Compound; System; Theory; Remark; Infrared intensity I⊥ (per cell, field perpendicular to the surface plane) [km/mol]
β-Si3N4(0001) with 6.0 NH2 and 6.0 NH per nm²; "band of the N-H stretch of weakly hydrogen-bonded NH bonded to two Si (mixed with the antisymmetric N-H stretch of weakly hydrogen-bonded NH2 bonded to Hf and Si; one mode per cell) at the reacting site after the step N-H* + Hf(NMe2)4 → N-Hf(NMe2)3* + HNMe2, 1.5 nm² cell"; rev-vdW-DF2; "not checked against measurements; the product may have lower forms"; 2.3